Computed values

TPSS predicts that ordered Ba₀.₅Sr₀.₅TiO₃ (space group #38) (remark: doubtful) has a hole effective mass (harmonic mean over directions) of 1.179 mₑ.